hcp Ru(0001) / 7 atomic planes of bcc Mo(110) / hcp Ru(0001) junction, listed from the bottom up, matched at 15:14:15 surface cells, strained by up to 1.8%, each crystal's close-packed rows turned from the last one's by 11° then 11° by r²SCAN (remark: an idealized interface) -> interlayer spacing (between the lower Ru and the Mo) 2.28 Å, shortest Ru-Mo distance (between the lower Ru and the Mo) 2.44 Å
conversion of adsorbed CH3C(O)CHC(CH2)O and adsorbed oxygen into adsorbed CH2C(O)CHC(CH2)O and adsorbed OH on Ru(0001) by RPBE//rev-vdW-DF2 (remark: not checked against measurements) -> reaction energy (each species adsorbed separately) 0.20 eV
the gas-phase reaction WF4 + SiH4 → WHF3 + SiH3F by CCSD(T)//PBE0-D3(BJ) (remark: not checked against measurements) -> reaction enthalpy at 298 K 5.1 kJ/mol
BBB(a) → B2(a) + B(a) on NiAl(110)-Al/Ni by harmonic transition-state theory on rev-vdW-DF2 (remark: this method missed its lab check on barriers; the saddle has no imaginary mode on a rigid slab; the surface itself rearranges) -> log10 of the forward rate constant in s⁻¹ (200 °C) 0.9, log10 of the forward rate constant in s⁻¹ (300 °C) 2.9, log10 of the forward rate constant in s⁻¹ (400 °C) 4.4
second intermediate in the aqueous cleavage of the Si-N bond of Si(NH2)3-NHSiH3 (a cluster model of silicon nitride) by HF2⁻ with NH4⁺, 3 further explicit waters, etchant at 1 mol/L, its parts already together, associative path; at this point: adduct by ωB97M-V/SMD//B3LYP-D4 -> Si-N Wiberg bond order (bond to the leaving group) 0.53, intrinsic atomic orbital charge on the central Si 1.77 e, intrinsic atomic orbital charge on the leaving N -0.98 e, Si-F Wiberg bond order (new bond) 0.49
HCN(a) → CN(a) + H(a) on TiN(100)-N/Ti by rev-vdW-DF2 -> C-H distance in the transition state (breaking bond) 1.35 Å, magnitude of the transition state's imaginary frequency (rigid slab) 1036 cm-1, net Bader charge on the adsorbate in the transition state -0.29 e, zero-point correction to the forward barrier -0.15 eV
amorphous gallium zinc oxide with an atomic Ga:Zn ratio of 2:1, Ga atom (neighbours O at 1.85, 1.93, 2.02 and 2.03 Å; H at 1.61 Å; nearest metal Ga at 2.72 Å; 1.61 Å from the defect) at an O vacancy holding one H (charge +1; as H on metal; the missing O was bonded to 3 Ga; nearest metals Ga at 1.9 Å, Ga at 2.4 Å, Ga at 2.6 Å, Ga at 3.0 Å and Zn at 3.3 Å) by HSE06 on r2SCAN geometries (remark: such values missed their lab check; a learned potential made the glass; includes a lasting rearrangement of the glass; the sign means little, as η is near 1) -> quadrupole coupling C_Q of ⁷¹Ga 14.4 MHz, field-gradient asymmetry η 0.96
Mg-Ta co-doped wurtzite AlN with 16.7% Mg and 8.33% Ta on the cation sites, stress-free, one quasi-random Al36Mg8Ta4N48 cell, uniform polarization reversal through the layered hexagonal structure by r²SCAN (remark: not checked against measurements) -> switching barrier 143.4 meV per formula unit, energy of the reversed state relative to the start, with the dopants left in place 6.6 meV per formula unit, spontaneous polarization (half the charge switched along c) 127.2 μC/cm²
the gas-phase dissociation Hf(NMe2)(OMe) → Hf(OMe) + NMe2 by B2GP-PLYP-D3(BJ)//ωB97X-D3(BJ) (remark: not checked against measurements) -> bond dissociation energy at 0 K 3.99 eV
wurtzite GaN in P63mc, Sc on Ga's site next to a vacancy of N, net spin 1 μB at charge 0 and 2 μB at charge -1 by HSE (remark: the spin is unsure) -> transition level above valence band (0/-1) 3.10 eV, transition level below conduction band (0/-1) 0.11 eV
Ge(100)-p(2×2) + 6.3 N/nm², adsorbed on the bare buckled-dimer surface, 1.28 nm² cell by r2SCAN+rVV10 (remark: a rebuilt layer, which a real surface needn't reach) -> mean Bader charge before the modification (lifted surface Ge bonded to 2 N of the added atoms) 0.03 e, mean Bader charge after the modification (lifted surface Ge bonded to 2 N of the added atoms) 1.12 e
amorphous SiO2 bearing 4.1 OH groups per square nanometer, N atom (in C2H8NOSi; bonded to 2 C and Si) of the adsorbed product of the step O-SiH(NMe2)2* + H2O → O-SiH(NMe2)(OH)* + HNMe2 (earlier: SiH(NMe2)3 binds at O-H and loses NMe2 as HNMe2), coverage 0.69 per nm² by PBEsol ΔSCF on r2SCAN+rVV10 geometries (remark: its lab check passed, but had no case like this; one small patch, and a learned potential made the glass; the surface is metastable, as it has a lower form; the product may have lower forms) -> core-level N 1s binding energy (from the vacuum level of the adsorbate-free surface, calibrated to one measured line) 404.28 eV
reaction Ti(N(CH3)2)Cl* → TiCl* + N(CH3)2* on Al-terminated Al3Ti(110) by r2SCAN+rVV10//rev-vdW-DF2 (remark: this method puts whole depositions too far uphill; may include the slab's own magnetism; the program warned about an electronic state) -> reaction energy (each species adsorbed separately) 0.37 eV
amorphous In-Zn oxide (In:Zn = 2:1), hydroxyl's O at interstitial H (charge +1) by LAK ΔSCF on r2SCAN geometries (remark: a learned potential made the glass; some sites include a lasting rearrangement of the glass) -> scatter (1σ) of the core-level O 1s binding-energy shift (over 8 sites) 0.40 eV
amorphous HfO2 surface bearing 6.7 OH groups per nm², HfCl4 adsorbed on a full inhibitor layer of (dimethylamino)trimethylsilane (bound by SiMe3(NMe2) + H* → SiC3H9* + C2H7N; 2.5 per nm²), less one molecule per cell,, 1.19 nm² cell by transition-state theory on rev-vdW-DF2//r2SCAN+rVV10 (remark: not checked against measurements; one patch of a glass that a learned potential made; with estimated vibrations) -> Arrhenius activation energy of molecular desorption (250 °C) 2.04 eV, log10 of the rate constant of molecular desorption in s⁻¹ (150 °C) -6.1, log10 of the rate constant of molecular desorption in s⁻¹ (250 °C) -1.5, log10 of the rate constant of molecular desorption in s⁻¹ (350 °C) 1.7
amorphous Al2O3 surface bearing 7.2 OH groups per nm², reaction SiHCl3 → SiHCl2* + Cl*, 1.11 nm² cell by HSE06-D3(BJ)//r2SCAN+rVV10 (remark: r2SCAN+rVV10 missed its lab check on barriers; one patch of a glass that a learned potential made; other bonds change too; the slab has a lower form) -> transition-state energy (relative to the separated reactants) -0.95 eV